Computed values

With r2SCAN+rVV10, we obtain for the 10-cation-layer free-standing (110) slab of NaCl-type MgO (Fm-3m) (-2% in-plane biaxial strain, unpassivated) (remark: not checked against measurements) a mean bond length in cation layer 1 (counted from the surface, mean of both faces) of 2.022 Å, a mean bond length in cation layer 2 (counted from the surface, mean of both faces) of 2.059 Å, a mean bond length in cation layer 3 (counted from the surface, mean of both faces) of 2.072 Å, a mean bond length in cation layer 4 (counted from the surface, mean of both faces) of 2.071 Å and a mean bond length in cation layer 5 (counted from the surface, mean of both faces) of 2.071 Å.
Calculations on the reaction Hf* + 4 F* + 3 CH3COOH(g) → Hf vacancy + HfF(CH3COO)3(g) + 3 HF(g) at a top Hf atom (originally bonded to already come out onto the surface, 6.3 Å from its site, and has 6 F) on fluorinated monoclinic HfO2(-111), with 18.3 F per nm² (in a rebuilt form of the surface, 1.31 nm² cell) with RPBE//r2SCAN+rVV10 (remark: r2SCAN+rVV10 missed its lab check on which materials etch; the surface has many rebuilt forms, and lower ones may exist; the surface is metastable, as it has a lower form) yield an overall reaction energy per atom removed of 1.98 eV.